Within r2SCAN with HSE06 band edges, Ru2Si on AlGaN2(10-10) (remark: this method failed its lab check) is found to have an n-type Schottky barrier height of 1.76 eV and a p-type Schottky barrier height of 2.42 eV.

ZrSi on Si(110), with segregated Ge was studied in r2SCAN, where its interface energy per unit area equals 1.36 J/m².

Rh(100)/monolayer GeS was studied in r2SCAN+rVV10 (remark: the sheet didn't stay whole), where its work of separation without relaxation equals 4.262 J/m², its interfacial spacing equals 1.623 Å, its contact work function equals 5.209 eV and its change in E<sub>vac</sub> after adding the 2D layer equals -1.150 eV.

Th(100)/PrOBr(001) was studied in r2SCAN+rVV10 with HSE06 band edges (remark: this method failed a lab check: a barrier's change between two metals on one substrate; 4f levels left out), where its n-type Schottky barrier height equals 0.98 eV and its p-type Schottky barrier height equals 4.40 eV.

GaN covered by a-Ta<sub>0.5</sub>Ti<sub>0.5</sub>O<sub>1.64</sub>N<sub>0.41</sub> was studied in dielectric-dependent PBE0 (remark: a learned potential made the glass), where its calculated E<sub>g</sub> of the dielectric equals 3.689 eV.

P-3m1 Ti2O(0001) on P-3m1 HfS2(0001) was studied in r2SCAN+rVV10, where its shortest nearest-neighbor distance across the interface equals 2.31 Å and its interface dipole Δ equals -0.55 eV.

Within r2SCAN, the TaNi<sub>2</sub>/GaN(0001) interface is found to have an interface energy per unit area of 1.09 J/m².

MgSiN<sub>2</sub>(100) covered by Ta(100) was studied in r2SCAN+rVV10, where its shortest nearest-neighbor distance across the interface equals 2.07 Å and its interface dipole Δ equals 0.95 eV.